Calculated properties

DFT-PBEsol run on (110) Li₃PS₂Se₂ surface (space group Fmm2), film thickness 14.4 Å (remark: doubtful: it includes the strain energy of another functional's geometry) finished: surface energy per unit area = 0.33 J m⁻²
DFT-PBEsol run on CdSiP2, (11-20) film, about 8 Å thick (on the ordered crystal's own axes), with Sb for the outermost P finished: ionization energy = 4.81 eV
DFT-PBEsol run on As4Se5S, sheet (remark: doubtful: it includes the strain energy of another functional's geometry) finished: mixing enthalpy ΔH_mix with respect to As₂S₃ and As₂Se₃ in the same 2D structure = 7.657 meV atom⁻¹
DFT-PBE run on (112̄0) Ga₃Al₂P₅ surface (space group R3m), film thickness 3.9 Å finished: surface energy per unit area = 0.62 J m⁻²